Compound	Space group	System	Method	Remark	Result
LiAgNb2O6	R3	-	DFT-HSE06	-	ρ 5.643 g cm⁻³; average nearest-neighbour interatomic distance 1.944 Å; cell length a 5.384 Å; c-axis lattice parameter 13.95 Å; mean nearest-neighbour (NN) distance of niobium for a coordination number of 6 2.007 Å
SrCuPtGe2	I-4m2	-	DFT-PBEsol	-	V/N 18.9 Å³/atom
MgCdSTe	R3m	+2% (0001) biaxial strain	DFT-r2SCAN	-	E(ε) − E(0) 5.632 meV atom⁻¹; average of the two in-plane principal stresses (tension taken as positive) 1.631 GPa
YZn2Ge	P4/mmm	+2.4% biaxial strain in the (001) plane, other dimensions held	DFT-PBEsol	without LO-TO splitting	top zone-centre optical mode 203 cm⁻¹